DFT results

According to PBEsol ΔSCF on r²SCAN+rVV10 geometries, a surface W atom (bonded to H and 10 W; level with the adsorbate-free surface's top heavy atom; one of 2 alike) beside the adsorbed product of the step SiH4 → SiH3* + H* on bare W(110) (coverage 0.88 per nm²) (remark: its lab check passed, but had no case like this; the product may have lower forms) has an E<sub>B</sub>(W 4f7/2) (E<sub>F</sub> = 0, calibrated to one experimental line) of 31.23 eV and a binding energy offset of the tungsten 4f7/2 photoemission peak from the substrate's own peak of -0.16 eV.